First-principles data

Crystal & Space group & Case & Functional & Result \\
\hline
K$_3$Rb$_2$Cl$_5$ & C2/m & +1.2% (010) biaxial strain & DFT (PBEsol) & longest distance from Rb to its first shell of neighbours 3.397 Å; strain normal to the (010) plane -0.954 % \\
RbC8 & Fddd & -0.75% uniaxial strain along [010] & r2SCAN meta-GGA & longest distance from Rb to its first shell of neighbours 3.189 Å; mean transverse strain 0.112 % \\
Rb$_5$Cl$_3$Br$_2$ & Immm & +0.5% (001) biaxial strain & DFT (PBEsol) & longest distance from Rb to its first shell of neighbours 3.419 Å; strain normal to the (001) plane -0.411 % \\
Rb$_3$NaH$_4$ & Pmmm & -0.5% [010] uniaxial strain & DFT (PBE) & longest distance from Rb to its first shell of neighbours 3.096 Å; mean transverse strain 0.084 % \\